Calculated properties

* SrGaP in P4/nmm: PBEsol+D3(BJ) formation energy -0.67 eV atom⁻¹
* Ta6NiPt in Pm-3: HSE06 formation energy -0.28 eV atom⁻¹
* Al3PAs2 in I4/mmm: TM (remark: doubtful: it includes the strain energy of another functional's geometry) formation energy -0.24 eV atom⁻¹
* Ti4MoPd3 in P4/mmm: HSE06 formation energy -0.49 eV atom⁻¹
* Ti4RhCu3 in P4mm: LDA formation energy -0.26 eV atom⁻¹
* ZrTa3O6 in R-3: PBEsol formation energy -2.70 eV atom⁻¹
* Ti6AuTe2 in P-62m: HSE06 formation energy -0.46 eV atom⁻¹
* Mg2Hg2STe3 in R3m: r2SCAN formation energy -0.64 eV atom⁻¹
* Hg2Zn2Se3Te in Cm: LDA (remark: doubtful: it includes the strain energy of another functional's geometry) formation energy -0.37 eV atom⁻¹
* Al7As5Sb2 in R3m: LDA (remark: doubtful: it includes the strain energy of another functional's geometry) formation energy -0.38 eV atom⁻¹
* ZrAuCuAl in F-43m: MACE-MPA-0 (machine-learned potential) formation energy -0.43 eV atom⁻¹
* V2CP MAX phase in P63/mmc: HSE06 formation energy -0.85 eV atom⁻¹